DFT-r2SCAN run on Re3B (space group No. 12) finished: heat of formation = -0.2 eV/atom
HSE06+D3 run on Cu4I3Br (space group No. 215) finished: heat of formation = -0.3 eV/atom